Calculated properties

According to r²SCAN, SrRh2Sb2 [C2/m] has a volume of 23.1 Å³ per atom.

At the r²SCAN level, Al2GeSe4 [Cccm, no. 66] shows a nearest neighbours (Al–Se) of 2.39 Å and a nearest neighbours (Ge–Se) of 3.07 Å.

According to r²SCAN, KMg(NH)(NH2) [Pnma] has an elastic constant (C44) of 12.6 GPa, an elastic constant (C55) of 17.2 GPa and an elastic constant (C66) of 13.5 GPa.

At the r²SCAN level, CaYb(CN2)Cl2 [Cm] shows an energy above hull of 0.0 meV/atom, a cohesive energy of 5.15 eV/atom, a density of 4.24 g/cm³ and a formation energy with spin-orbit coupling of -1.725 eV/atom.

According to r²SCAN, Sc6Rh5Si [Cmmm] has a unscreened plasma energy of free electrons of 3.80 eV, a least unscreened plasma energy over polarisations of 3.60 eV, a lowest plasmon of 12.65 eV, a plasmonic quality −ε1/ε2 at 633 nm of 0.51, a sunlight absorbed by an opaque piece of 41 % and a daylight through a 10 nm film of 49 %.

At the r2SCAN with spin–orbit coupling level, Na2Mn(SO4)2 [C2/c, no. 15] shows a magnetic anisotropy constant of 0.028 MJ/m³ and a magnetic anisotropy energy of 0.027 meV per magnetic atom.

At the r²SCAN level, Sc6RhPd5 [Cmmm, no. 65] shows a mean Bader charge (Sc) of 1.59 e, a mean Bader charge (Rh) of -1.78 e and a mean Bader charge (Pd) of -1.56 e.

According to r2SCAN+rVV10, SrAl2As2 [R-3m, no. 166] has a bulk modulus of 62 GPa.

According to r²SCAN, CaMgSn [P-62m, no. 189] has a bulk modulus of 45 GPa.

According to r²SCAN, CeOs2 [Fd-3m, no. 227] has a shear modulus of 24.1 GPa, a Young's modulus of 69.8 GPa, a Poisson ratio of 0.45, a density of 15.8 g/cm³, a hydrostatic bulk modulus of 220 GPa and a universal anisotropy index of 0.05.

According to r2SCAN+rVV10, Tl3SeBr [C2/m] has an electron density of states mass of 1.5 m_e, an effective density of conduction states at 300 K of 4.4e+19 per cm³, a distance to the next conduction band of 0.43 eV, a hole mass of 0.38 m_e, a hole density of states mass of 0.59 m_e and an effective density of valence states at 300 K of 1.1e+19 per cm³.

At the r²SCAN level, Ni8Al2Sb [C2/m] shows an absorption of a small sphere in water (400 to 700 nm) of 23 μm²/μm³ and an absorption of a small sphere in water (700 to 1350 nm) of 5.0 μm²/μm³.

At the r²SCAN level, Hf5TiC5 [C2/m, no. 12] shows a reflectance (450 nm) of 44 %, a reflectance (550 nm) of 47 %, a reflectance (633 nm) of 51 % and a reflectance (650 nm) of 50 %.

According to r²SCAN, ordered Zr0.5Ti1.5Co [Cmcm, no. 63] has a nearest neighbours (Ti–Co) of 2.42 Å and a nearest neighbours (Zr–Co) of 2.82 Å.

At the r2SCAN+U level, Li5CrBr8 [Cmmm] shows a formation energy of -1.53 eV per atom.

At the r2SCAN+rVV10 level, RbK2NaCl4 [Cmcm, no. 63] shows a hole mass (along c) of 7.0 m_e and a hole mass (along a) of 19 m_e.